{"formula": "Hf2 Te1", "sg": "C2/m", "xc": "DFT-PBEsol", "N(E) within ~0.4 eV of EF [states/eV per atom]": 0.746}